compound & space group & case & functional & dNN(B) at the dislocation core [Å] & Löwdin Q(B), core site [e] & distance of the lowest-energy site from the dislocation core centre [Å] & excess Voronoi volume of the lowest-energy site, evaluated in the undecorated dislocation core [%] \\
\hline
Mo & Im-3m & B interstitial at the 1/2⟨111⟩ edge dislocation, 1/2⟨111⟩(110) slip system, dislocation line along ⟨112⟩, one defect every 7.7 Å along the dislocation & PBEsol & 2.17 & -0.87 & 1.3 & 5.2 \\